Crystal & Symmetry & Case & Functional & Remark & Result \\
\hline
TlSmS2 & R-3m & holes & HSE06 hybrid DFT & - & maximum power factor per unit relaxation time (PF/τ) at 300 K 2.6 ×10¹⁰ W/(m K² s); maximum power factor per unit relaxation time (PF/τ) at 600 K 7.2 ×10¹⁰ W/(m K² s); maximum power factor per unit relaxation time (PF/τ) at 900 K 13 ×10¹⁰ W/(m K² s) \\
ordered Mg0.5Zn0.5Se & Pmn21 & holes in the valence band & r2SCAN + SOC & - & maximum power factor per unit relaxation time (PF/τ) at 300 K 6.8 ×10¹⁰ W/(m K² s); maximum power factor per unit relaxation time (PF/τ) at 600 K 19 ×10¹⁰ W/(m K² s); maximum power factor per unit relaxation time (PF/τ) at 900 K 35 ×10¹⁰ W/(m K² s) \\
iridium sesquisulfide (Ir2S3) & Pbcn & holes in the valence band & HSE06 + SOC & - & maximum S²σ/τ at 300 K for abs(S) ≥ 100 μV/K 3.8 ×10¹⁰ W/(m K² s); maximum S²σ/τ at 600 K for abs(S) ≥ 100 μV/K 20 ×10¹⁰ W/(m K² s) \\
Ba2SrSeO6 & Fm-3m & electrons & HSE06 + SOC & - & maximum power factor per unit relaxation time (PF/τ) at 300 K 7.3 ×10¹⁰ W/(m K² s); maximum power factor per unit relaxation time (PF/τ) at 600 K 23 ×10¹⁰ W/(m K² s); maximum power factor per unit relaxation time (PF/τ) at 900 K 40 ×10¹⁰ W/(m K² s) \\
Li6UO6 & R-3m & electrons & HSE06 + SOC & The electrons are so heavy that they may hop rather than move in bands, which the calculation assumes & maximum power factor per unit relaxation time (PF/τ) at 300 K 0.43 ×10¹⁰ W/(m K² s); maximum power factor per unit relaxation time (PF/τ) at 600 K 0.22 ×10¹⁰ W/(m K² s); maximum power factor per unit relaxation time (PF/τ) at 900 K 0.15 ×10¹⁰ W/(m K² s) \\
1T-titanium(IV) sulfide & P-3m1 & electron carriers & HSE06 + SOC & - & maximum power factor per unit relaxation time (PF/τ) at 300 K 18 ×10¹⁰ W/(m K² s); maximum power factor per unit relaxation time (PF/τ) at 600 K 60 ×10¹⁰ W/(m K² s); maximum power factor per unit relaxation time (PF/τ) at 900 K 100 ×10¹⁰ W/(m K² s) \\
CuPt-ordered Ga0.5Al0.5As & R3m & electron carriers & r2SCAN + SOC & - & maximum S²σ/τ at 300 K for abs(S) ≥ 100 μV/K 1.2 ×10¹⁰ W/(m K² s); maximum S²σ/τ at 600 K for abs(S) ≥ 100 μV/K 40 ×10¹⁰ W/(m K² s) \\
La2NSeF & C2/m & holes & HSE06 + SOC & - & maximum power factor per unit relaxation time (PF/τ) at 300 K 19 ×10¹⁰ W/(m K² s); maximum power factor per unit relaxation time (PF/τ) at 600 K 31 ×10¹⁰ W/(m K² s); maximum power factor per unit relaxation time (PF/τ) at 900 K 36 ×10¹⁰ W/(m K² s) \\
Ta2NiSe7 & C2/m & electron carriers & HSE06 + SOC & - & maximum power factor per unit relaxation time (PF/τ) at 300 K 2.3 ×10¹⁰ W/(m K² s); maximum power factor per unit relaxation time (PF/τ) at 600 K 5.4 ×10¹⁰ W/(m K² s); maximum power factor per unit relaxation time (PF/τ) at 900 K 7.1 ×10¹⁰ W/(m K² s) \\
rock-salt RbI & Fm-3m & electrons & HSE06 + SOC & - & maximum power factor per unit relaxation time (PF/τ) at 300 K 2.4 ×10¹⁰ W/(m K² s); maximum power factor per unit relaxation time (PF/τ) at 600 K 6.5 ×10¹⁰ W/(m K² s); maximum power factor per unit relaxation time (PF/τ) at 900 K 12 ×10¹⁰ W/(m K² s) \\
Ga5As2PS3 & Pmm2 & holes in the valence band & r2SCAN + SOC & - & maximum power factor per unit relaxation time (PF/τ) at 300 K 9.7 ×10¹⁰ W/(m K² s); maximum power factor per unit relaxation time (PF/τ) at 600 K 22 ×10¹⁰ W/(m K² s); maximum power factor per unit relaxation time (PF/τ) at 900 K 31 ×10¹⁰ W/(m K² s) \\
Li5NCl2 & R-3m & holes & HSE06 + SOC & - & maximum power factor per unit relaxation time (PF/τ) at 300 K 12 ×10¹⁰ W/(m K² s); maximum power factor per unit relaxation time (PF/τ) at 600 K 23 ×10¹⁰ W/(m K² s); maximum power factor per unit relaxation time (PF/τ) at 900 K 33 ×10¹⁰ W/(m K² s) \\